First-principles data

Task: estimate the DFT-r2SCAN result for the (10-16) twin boundary in WC-type TaN (remark: not checked against measurements).
Answer: grain boundary energy 2.671 J/m²